Relaxed structures from a DFT study of the reaction NH3 → NH2* + H* (dissociative adsorption) on bare Au(111)

They can include metastable forms and reference structures, such as a clean host or a free molecule. Learned potentials proposed many of the starting structures, and made any amorphous part.

A slab (Au64H3N), relaxed in r2SCAN+rVV10 with the first 32 atoms held:
68
Lattice="11.5975 0 0 -5.7987 10.0437 0 0 0 22.5" pbc="T T F"
Au 0 1.674 6
Au 2.899 1.674 6
Au 5.799 1.674 6
Au 8.698 1.674 6
Au -1.45 4.185 6
Au 1.45 4.185 6
Au 4.349 4.185 6
Au 7.248 4.185 6
Au -2.899 6.696 6
Au 0 6.696 6
Au 2.899 6.696 6
Au 5.799 6.696 6
Au -4.349 9.207 6
Au -1.45 9.207 6
Au 1.45 9.207 6
Au 4.349 9.207 6
Au 1.45 0.837 8.367
Au 4.349 0.837 8.367
Au 7.248 0.837 8.367
Au 10.148 0.837 8.367
Au 0 3.348 8.367
Au 2.899 3.348 8.367
Au 5.799 3.348 8.367
Au 8.698 3.348 8.367
Au -1.45 5.859 8.367
Au 1.45 5.859 8.367
Au 4.349 5.859 8.367
Au 7.248 5.859 8.367
Au -2.899 8.37 8.367
Au 0 8.37 8.367
Au 2.899 8.37 8.367
Au 5.799 8.37 8.367
Au -0.005 0.013 10.741
Au 2.895 0 10.712
Au 5.791 0.002 10.718
Au 8.689 0 10.71
Au 1.435 2.507 10.74
Au 4.347 2.515 10.707
Au 7.237 2.517 10.708
Au 10.147 2.508 10.741
Au -0.007 5.025 10.71
Au 2.899 5.024 10.706
Au 5.793 5.023 10.722
Au 8.685 5.026 10.708
Au -1.458 7.534 10.719
Au 1.442 7.534 10.717
Au 4.347 7.53 10.706
Au 7.241 7.53 10.707
Au -0.011 1.679 13.116
Au 2.93 1.668 13.09
Au 5.79 1.676 13.123
Au 8.65 1.67 13.09
Au -1.475 4.222 13.089
Au 1.457 4.221 13.084
Au 4.346 4.186 13.113
Au 7.237 4.186 13.12
Au -2.909 6.695 13.123
Au -0.009 6.705 13.115
Au 2.894 6.696 13.111
Au 5.794 6.694 13.115
Au -4.332 9.178 13.09
Au -1.45 9.202 13.121
Au 1.432 9.204 13.115
Au 4.317 9.179 13.084
N -0.011 1.672 15.444
H -0.096 0.72 15.782
H 0.854 2.071 15.791
H -0.792 2.218 15.788

A slab (Au64H3N), relaxed in r2SCAN+rVV10 with the first 32 atoms held:
68
Lattice="11.5975 0 0 -5.7987 10.0437 0 0 0 22.5" pbc="T T F"
Au 0 1.674 6
Au 2.899 1.674 6
Au 5.799 1.674 6
Au 8.698 1.674 6
Au -1.45 4.185 6
Au 1.45 4.185 6
Au 4.349 4.185 6
Au 7.248 4.185 6
Au -2.899 6.696 6
Au 0 6.696 6
Au 2.899 6.696 6
Au 5.799 6.696 6
Au -4.349 9.207 6
Au -1.45 9.207 6
Au 1.45 9.207 6
Au 4.349 9.207 6
Au 1.45 0.837 8.367
Au 4.349 0.837 8.367
Au 7.248 0.837 8.367
Au 10.148 0.837 8.367
Au 0 3.348 8.367
Au 2.899 3.348 8.367
Au 5.799 3.348 8.367
Au 8.698 3.348 8.367
Au -1.45 5.859 8.367
Au 1.45 5.859 8.367
Au 4.349 5.859 8.367
Au 7.248 5.859 8.367
Au -2.899 8.37 8.367
Au 0 8.37 8.367
Au 2.899 8.37 8.367
Au 5.799 8.37 8.367
Au -0.008 0.016 10.742
Au 2.892 0.004 10.712
Au 5.789 0.006 10.719
Au 8.686 0.004 10.711
Au 1.432 2.511 10.742
Au 4.344 2.519 10.707
Au 7.235 2.52 10.708
Au 10.145 2.512 10.742
Au -0.01 5.028 10.711
Au 2.896 5.027 10.706
Au 5.79 5.027 10.722
Au 8.683 5.028 10.708
Au -1.46 7.538 10.719
Au 1.44 7.537 10.718
Au 4.343 7.534 10.706
Au 7.238 7.533 10.708
Au -0.017 1.683 13.118
Au 2.925 1.674 13.092
Au 5.785 1.683 13.122
Au 8.645 1.676 13.092
Au -1.48 4.228 13.091
Au 1.451 4.226 13.087
Au 4.339 4.192 13.115
Au 7.232 4.193 13.119
Au -2.915 6.701 13.122
Au -0.014 6.711 13.116
Au 2.889 6.701 13.114
Au 5.788 6.7 13.115
Au -4.337 9.184 13.092
Au -1.455 9.208 13.12
Au 1.428 9.21 13.116
Au 4.313 9.184 13.087
N -0.011 1.68 15.447
H -0.046 0.727 15.79
H 0.833 2.125 15.789
H -0.818 2.188 15.793

A slab (Au64H3N), relaxed in r2SCAN+rVV10 with the first 32 atoms held:
68
Lattice="11.5975 0 0 -5.7987 10.0437 0 0 0 22.5" pbc="T T F"
Au 0 1.674 6
Au 2.899 1.674 6
Au 5.799 1.674 6
Au 8.698 1.674 6
Au -1.45 4.185 6
Au 1.45 4.185 6
Au 4.349 4.185 6
Au 7.248 4.185 6
Au -2.899 6.696 6
Au 0 6.696 6
Au 2.899 6.696 6
Au 5.799 6.696 6
Au -4.349 9.207 6
Au -1.45 9.207 6
Au 1.45 9.207 6
Au 4.349 9.207 6
Au 1.45 0.837 8.367
Au 4.349 0.837 8.367
Au 7.248 0.837 8.367
Au 10.148 0.837 8.367
Au 0 3.348 8.367
Au 2.899 3.348 8.367
Au 5.799 3.348 8.367
Au 8.698 3.348 8.367
Au -1.45 5.859 8.367
Au 1.45 5.859 8.367
Au 4.349 5.859 8.367
Au 7.248 5.859 8.367
Au -2.899 8.37 8.367
Au 0 8.37 8.367
Au 2.899 8.37 8.367
Au 5.799 8.37 8.367
Au -0.008 0.014 10.703
Au 2.89 0.019 10.708
Au 5.798 0.018 10.708
Au -1.459 2.541 10.73
Au 1.446 2.544 10.725
Au 4.345 2.527 10.71
Au 7.26 2.547 10.735
Au 2.89 5.037 10.702
Au -1.417 7.544 10.705
Au 1.446 7.52 10.722
Au 4.319 7.519 10.728
Au 7.221 7.557 10.683
Au 2.897 10.021 10.672
Au -2.903 5.045 10.77
Au -0.029 5.016 10.787
Au 5.823 5.022 10.778
Au 8.701 1.565 13
Au -2.923 6.894 13.01
Au -0.004 1.687 13.094
Au 2.9 1.705 13.12
Au 5.802 1.71 13.089
Au 4.309 4.207 13.099
Au 5.781 6.818 13.118
Au 1.43 9.233 13.103
Au 4.356 9.224 13.127
Au -4.367 9.303 13.127
Au -1.456 9.309 13.118
Au 1.49 4.154 13.175
Au -1.342 4.261 13.182
Au 7.099 4.32 13.212
Au -0.065 6.833 13.193
Au 2.942 6.758 13.203
H 1.41 5.911 13.878
N 8.684 4.179 14.684
H 8.668 3.328 15.236
H 8.706 4.967 15.323

A slab (Au64H3N), relaxed in r2SCAN+rVV10 with the first 32 atoms held:
68
Lattice="11.5975 0 0 -5.7987 10.0437 0 0 0 22.5" pbc="T T F"
Au 0 1.674 6
Au 2.899 1.674 6
Au 5.799 1.674 6
Au 8.698 1.674 6
Au -1.45 4.185 6
Au 1.45 4.185 6
Au 4.349 4.185 6
Au 7.248 4.185 6
Au -2.899 6.696 6
Au 0 6.696 6
Au 2.899 6.696 6
Au 5.799 6.696 6
Au -4.349 9.207 6
Au -1.45 9.207 6
Au 1.45 9.207 6
Au 4.349 9.207 6
Au 1.45 0.837 8.367
Au 4.349 0.837 8.367
Au 7.248 0.837 8.367
Au 10.148 0.837 8.367
Au 0 3.348 8.367
Au 2.899 3.348 8.367
Au 5.799 3.348 8.367
Au 8.698 3.348 8.367
Au -1.45 5.859 8.367
Au 1.45 5.859 8.367
Au 4.349 5.859 8.367
Au 7.248 5.859 8.367
Au -2.899 8.37 8.367
Au 0 8.37 8.367
Au 2.899 8.37 8.367
Au 5.799 8.37 8.367
Au -0.012 0.033 10.727
Au 2.889 0.017 10.716
Au 5.802 0.013 10.71
Au -1.461 2.541 10.742
Au 1.433 2.528 10.715
Au 4.335 2.528 10.71
Au 7.25 2.54 10.73
Au 2.869 5.026 10.713
Au 1.455 7.529 10.708
Au 4.347 7.522 10.706
Au 7.225 7.546 10.686
Au -1.437 7.553 10.689
Au 2.9 10.021 10.672
Au -2.89 5.023 10.786
Au -0.04 5.015 10.793
Au 5.826 5.014 10.767
Au 8.68 1.57 12.992
Au -2.901 6.873 13.01
Au 2.897 1.701 13.104
Au 5.784 1.694 13.086
Au 4.288 4.224 13.1
Au 2.902 6.734 13.125
Au 0.025 6.837 13.108
Au 5.778 6.792 13.12
Au 1.443 9.224 13.127
Au 4.344 9.205 13.123
Au -4.36 9.264 13.118
Au -1.446 9.294 13.122
Au -0.023 1.633 13.163
Au 1.513 4.248 13.187
Au 7.074 4.27 13.193
Au -1.367 4.395 13.28
H 0.089 3.293 13.92
N 8.595 4.198 14.723
H 8.629 3.342 15.266
H 8.538 4.979 15.368

A slab (Au64H3N), relaxed in r2SCAN+rVV10 with the first 32 atoms held:
68
Lattice="11.5975 0 0 -5.7987 10.0437 0 0 0 22.5" pbc="T T F"
Au 0 1.674 6
Au 2.899 1.674 6
Au 5.799 1.674 6
Au 8.698 1.674 6
Au -1.45 4.185 6
Au 1.45 4.185 6
Au 4.349 4.185 6
Au 7.248 4.185 6
Au -2.899 6.696 6
Au 0 6.696 6
Au 2.899 6.696 6
Au 5.799 6.696 6
Au -4.349 9.207 6
Au -1.45 9.207 6
Au 1.45 9.207 6
Au 4.349 9.207 6
Au 1.45 0.837 8.367
Au 4.349 0.837 8.367
Au 7.248 0.837 8.367
Au 10.148 0.837 8.367
Au 0 3.348 8.367
Au 2.899 3.348 8.367
Au 5.799 3.348 8.367
Au 8.698 3.348 8.367
Au -1.45 5.859 8.367
Au 1.45 5.859 8.367
Au 4.349 5.859 8.367
Au 7.248 5.859 8.367
Au -2.899 8.37 8.367
Au 0 8.37 8.367
Au 2.899 8.37 8.367
Au 5.799 8.37 8.367
Au 5.811 0.002 10.709
Au 8.709 0.024 10.71
Au 1.452 2.488 10.687
Au 4.358 2.511 10.716
Au 7.263 2.52 10.715
Au -2.874 5.016 10.744
Au 2.914 5.035 10.687
Au 5.824 5.014 10.725
Au -1.436 7.514 10.729
Au 4.335 7.538 10.703
Au 7.223 7.541 10.674
Au -2.898 10.035 10.709
Au 5.787 10.037 10.706
Au -1.439 2.548 10.793
Au -0.009 5.01 10.791
Au 1.42 7.508 10.765
Au 1.6 4.086 13.014
Au -2.99 6.76 13
Au 0.105 1.569 13.11
Au 2.965 1.623 13.133
Au 5.814 1.665 13.096
Au 4.397 4.165 13.123
Au 2.977 6.661 13.114
Au 5.785 6.698 13.125
Au -4.341 9.197 13.136
Au -1.442 9.213 13.085
Au 1.503 9.238 13.088
Au 4.369 9.179 13.122
Au 8.715 1.586 13.177
Au 7.214 4.233 13.168
Au 0.136 6.808 13.188
Au -1.304 3.991 13.29
H 8.586 3.295 13.908
N -0.662 5.516 14.723
H -1.424 5.903 15.268
H 0.052 5.188 15.364

A slab (Au64H3N), relaxed in r2SCAN+rVV10 with the first 32 atoms held:
68
Lattice="11.5975 0 0 -5.7987 10.0437 0 0 0 22.5" pbc="T T F"
Au 0 1.674 6
Au 2.899 1.674 6
Au 5.799 1.674 6
Au 8.698 1.674 6
Au -1.45 4.185 6
Au 1.45 4.185 6
Au 4.349 4.185 6
Au 7.248 4.185 6
Au -2.899 6.696 6
Au 0 6.696 6
Au 2.899 6.696 6
Au 5.799 6.696 6
Au -4.349 9.207 6
Au -1.45 9.207 6
Au 1.45 9.207 6
Au 4.349 9.207 6
Au 1.45 0.837 8.367
Au 4.349 0.837 8.367
Au 7.248 0.837 8.367
Au 10.148 0.837 8.367
Au 0 3.348 8.367
Au 2.899 3.348 8.367
Au 5.799 3.348 8.367
Au 8.698 3.348 8.367
Au -1.45 5.859 8.367
Au 1.45 5.859 8.367
Au 4.349 5.859 8.367
Au 7.248 5.859 8.367
Au -2.899 8.37 8.367
Au 0 8.37 8.367
Au 2.899 8.37 8.367
Au 5.799 8.37 8.367
Au 5.782 -0.001 10.706
Au 8.673 0.007 10.685
Au 1.419 2.484 10.731
Au 4.365 2.523 10.67
Au 7.25 2.516 10.709
Au -0.021 5.018 10.715
Au 2.885 5.013 10.704
Au 5.801 5.028 10.71
Au 8.684 5.019 10.699
Au -1.467 7.524 10.715
Au 1.412 7.518 10.731
Au 4.34 7.515 10.685
Au -2.939 10.038 10.731
Au -1.437 2.509 10.798
Au -4.343 7.555 10.797
Au 5.78 10.038 10.765
Au 2.991 1.732 12.994
Au 4.184 9.12 13.007
Au 8.578 1.63 13.126
Au 5.783 1.661 13.129
Au 1.434 4.161 13.07
Au 4.324 4.19 13.123
Au 7.181 4.155 13.112
Au 2.837 6.648 13.117
Au 5.7 6.634 13.12
Au -1.478 9.212 13.074
Au 1.369 9.183 13.126
Au -0.189 1.733 13.223
Au -1.523 4.152 13.171
Au -2.975 6.661 13.177
Au 0.011 6.702 13.176
Au -4.385 9.038 13.22
H -1.517 5.837 13.954
N 0.729 0.432 14.686
H 1.471 0.869 15.223
H 0.059 0.038 15.339
